Calculations on the (33-65) twin boundary of WC-structured TaN with DFT (PBEsol) (remark: not checked against measurements; a lower structure may exist; the cut leaves faces that lie above the crystal's plain ones) yield an ideal work of separation of 4.07 J m-2.